DFT results

With HISS, we obtain for H interstitial near the amorphous SiO2/amorphous InGaZnO4 interface (5.7 Å into the amorphous SiO2 from interface 1, bonded to 1 O at charge +1, bonded to 1 Si at charge -1) (remark: one site in one model; one charge is only metastable; includes a wider rearrangement of the stack; its depth differs with its charge; the same calculation in HSE06 missed its lab check) a thermodynamic charge-state transition energy (+1/-1) measured from the valence band top of amorphous InGaZnO4 of 4.01 eV.